Compound & Space group & Case & Method & Total energy per atom referenced to zero strain [meV per atom] & Average in-plane normal stress (+ tensile, − compressive) [GPa] \\
\hline
anatase TiO2 & I4_1/amd & +0.8% biaxial strain in the (001) plane & GFN1-xTB (tight binding) & 0.851 & 1.644 \\